DFT results

Formula	Symmetry	Case	Functional	Average DOS within approximately ±0.4 eV of the Fermi level [states/eV per atom]
MoIr2Al8	Immm	neutral Mo vacancy, 44-atom cell	r2SCAN+rVV10	0.211
Ga₄NP₃	Pmm2	-	PBEsol	0.024